First-principles data

[PW91] YTe [P63/mmc]: energy of formation = -1.37 eV/atom
[DFT-PBE] tetragonal PdFe2Ru [P4/mmm] (remark: not the ground state): energy of formation = 0.14 eV/atom
[vdW-DF-C09] rhombohedral SnAlCr2Ti4 [R-3m]: energy of formation = -0.16 eV/atom
[DFT-PBE] trigonal Pt3NiCo2 [P-3m1]: energy of formation = 0.05 eV/atom
[DFT-PBE] monoclinic CrWO6 [Pm] (remark: doubtful: it includes the strain energy of another functional's geometry): energy of formation = -1.85 eV/atom
[r2SCAN+rVV10] trigonal MoWTe4 [P3m1] (remark: doubtful: it includes the strain energy of another functional's geometry): energy of formation = -0.18 eV/atom
[DFT-PBEsol] tetragonal WSO6 [P4mm]: energy of formation = -1.39 eV/atom
[SevenNet-l3i5 (machine-learned potential)] cubic lanthanum aluminate: energy of formation = -3.31 eV/atom; vs measured: LaAlO3 (perovskite, R-3c): formation enthalpy -1801.6 kJ/mol (298 K)
[DFT (LDA)] Pb2Sn2S3Se [Cm]: energy of formation = -0.61 eV/atom
[DFT-r2SCAN] monoclinic Ga2Sc8LuYN12 [C2/m]: energy of formation = -1.75 eV/atom
[AM05] InAlO3 [R-3c] (remark: doubtful: it includes the strain energy of another functional's geometry): energy of formation = -2.25 eV/atom
[DFT-r2SCAN] tetragonal IrZrSr3O7 [I4mm] (remark: doubtful: it includes the strain energy of another functional's geometry): energy of formation = -2.71 eV/atom
[PBE+D3(BJ)] monoclinic SrSeS [Cc]: energy of formation = -1.46 eV/atom
[DFT-r2SCAN] orthorhombic PZT 50/50 (Pb2ZrTiO6) [Pmm2], Pm before optimization (remark: doubtful: it includes the strain energy of another functional's geometry): energy of formation = -2.66 eV/atom
[DFT-PBE] orthorhombic Rb3Cs3O2Br2 [Fmmm]: energy of formation = -1.30 eV/atom
[PET-OMat-S (machine-learned potential)] Ge3BiSb5Te12, sheet: energy of formation = -0.13 eV/atom
[DFT-PBEsol] rhombohedral SnGeS2 [R-3m]: energy of formation = -0.37 eV/atom
[DFT-PBEsol] monoclinic Pt4GeSi3 [Pm]: energy of formation = -0.68 eV/atom
[DFT (LDA)] ZrNbN2 [P4/mmm]: energy of formation = -1.79 eV/atom
[DFT (LDA)] monoclinic In2Ag2Sb [Cm] (remark: doubtful: it includes the strain energy of another functional's geometry): energy of formation = 0.09 eV/atom
[DFT-PBE] monoclinic Ge2Si5C [Pm]: energy of formation = 0.28 eV/atom
[DFT-PBEsol] Mg3ZnTe4 [P-43m]: energy of formation = -0.70 eV/atom
[DFT-r2SCAN] monoclinic Zr2HfN3 [P2/m]: energy of formation = -1.93 eV/atom
[DFT (LDA)] orthorhombic Pb8S3Se5 [Pmmm] (remark: doubtful: it includes the strain energy of another functional's geometry): energy of formation = -0.52 eV/atom
[DFT-PBEsol] cubic InKNa2F6 [Fm-3m]: energy of formation = -2.51 eV/atom
[DFT (LDA)] VW2MoS8 [P3m1] (remark: doubtful: it includes the strain energy of another functional's geometry): energy of formation = -1.04 eV/atom
[DFT-PBE] monoclinic Ag5Pt3 [Pm]: energy of formation = 0.02 eV/atom
[DFT-PBEsol] CoFe [P-6m2] (remark: doubtful: a missing or small moment may come from starting with too little spin, or none): energy of formation = 0.09 eV/atom
[DFT-PBE] Sn3VS8, nanosheet (remark: doubtful: it includes the strain energy of another functional's geometry): energy of formation = -0.42 eV/atom
[DFT-PBEsol] CoCu2 [Fm-3m]: energy of formation = 0.74 eV/atom
[MACE-MPA-0 (machine-learned potential)] tetragonal Pd6PtFe7 [P4/mmm]: energy of formation = -0.08 eV/atom
[SCAN] trigonal TiTaC [P-3m1]: energy of formation = -0.64 eV/atom